vdW-DF-cx predicts that the (100) surface of Cd2ZnS2Se in I-4m2 (4.1 Å film) has a calculated smallest direct gap of 2.246 eV.
DFT (PBE) predicts that InAl2P2As in Imm2 (remark: doubtful) has a hole mass (harmonic mean over directions) of 0.522 m_e.
DFT (PBEsol) gives the (001) surface of orthorhombic CaCl2 in Pnnm (6.2 Å film) a surface energy of 0.46 J/m2.
HSE06@PBE predicts that In2GaP2As in Imm2 has a calculated band gap of 0.98 eV.